DFT results

## AgAlTe2 (space group Cm)
WC results
remark: doubtful: it includes the strain energy of another functional's geometry
energy relative to the ordered I-42d structure: 115.6 meV/atom

## Sn<sub>3</sub>GeSi<sub>10</sub> (space group R3m, no. 160)
r2SCAN-L results
remark: doubtful: it includes the strain energy of another functional's geometry
E<sub>form</sub>: 0.12 eV per atom

## calcium tin niobium oxide (CaSnNb<sub>2</sub>O<sub>8</sub>) (space group I-4m2, no. 119)
MACE-MPA-0 (machine-learned potential) results
remark: without LO-TO splitting
highest-frequency Γ mode without LO–TO splitting: 876 cm-1

## Li<sub>2</sub>InBS<sub>4</sub> (space group I-4, no. 82)
PBEsol results
mean atomic volume: 18.6 Å^3/atom

## PbSi<sub>7</sub>C<sub>3</sub>Ge<sub>5</sub> (space group R3m, no. 160)
r2SCAN results
D<sub>calc</sub>: 4.606 g/cm3
mean nearest-neighbour distance: 2.143 angstrom
cell length a: 3.704 angstrom
c: 73.09 angstrom
average nearest-neighbor distance at the 3-coordinate Pb site: 2.297 angstrom

## cesium aluminum sulfide (CsAlS<sub>2</sub>) (space group C2/c, no. 15)
PBEsol results
electron band mass: 0.32 m0

## lead zinc sulfide (Pb<sub>4</sub>ZnS<sub>5</sub>) (space group I4, no. 79)
B1WC results
calculated band gap E<sub>g</sub>: 1.83 eV

## tantalum cobalt nickel silicide (Ta<sub>2</sub>Co<sub>3</sub>NiSi<sub>4</sub>) (space group P-4m2, no. 115), on the lattice of Hf2Co3NiSi4
PBEsol results
mean nearest-neighbour distance: 2.349 angstrom
average nearest-neighbor distance at the 16-coordinate Ta site: 2.936 angstrom